compound; symmetry; method; volume [Å3/atom]
Mg2Mn2N (magnesium manganese nitride); P4/mmm; TPSS; 14.1
Pt3Se4Te2; P3m1; rVV10; 23.2